First-principles data

[r²SCAN+U] rhombohedral Cu2O3 [#167]: shear modulus = 97 GPa, elastic modulus = 251 GPa
[DFT-PBEsol] cubic Sr4Pt6O19 [#197]: shear modulus = 39 GPa, elastic modulus = 105 GPa
[r²SCAN+rVV10] W2P4TeSe3 [Pm]: shear modulus = 28 GPa, elastic modulus = 67 GPa
[DFT-r2SCAN] YInN2 [P3m1]: shear modulus = 59 GPa, elastic modulus = 155 GPa
[r²SCAN+U] orthorhombic TiV2O6 [#58]: shear modulus = 125 GPa, elastic modulus = 319 GPa
[r²SCAN+U] cubic Zn2W3O8 [#198]: shear modulus = 64 GPa, elastic modulus = 169 GPa
[r²SCAN+U] corundum-type Co4Nb2O9: shear modulus = 54 GPa, elastic modulus = 148 GPa
[DFT-PBEsol] hexagonal TcRu5B12 [#189]: shear modulus = 211 GPa, elastic modulus = 519 GPa
[DFT-r2SCAN] Y2Fe3Co [R-3m]: shear modulus = 59 GPa, elastic modulus = 149 GPa
[DFT-r2SCAN] ZrNi4Zn [F-43m]: shear modulus = 78 GPa, elastic modulus = 205 GPa
[DFT-PBEsol] monoclinic U2Mo2C3 [#12]: shear modulus = 115 GPa, elastic modulus = 289 GPa
[r²SCAN+rVV10] CdBi2 [Pa-3]: shear modulus = 2 GPa, elastic modulus = 5 GPa
[DFT-r2SCAN] GeSi2O6 [P212121]: shear modulus = 35 GPa, elastic modulus = 62 GPa
[DFT-r2SCAN] monoclinic Sr2YbMgSi2O8 [#14]: shear modulus = 60 GPa, elastic modulus = 153 GPa
[DFT-r2SCAN] orthorhombic TcGe [#62]: shear modulus = 88 GPa, elastic modulus = 230 GPa
[DFT-r2SCAN] tetragonal LuCo2Si2 [#129]: shear modulus = 73 GPa, elastic modulus = 192 GPa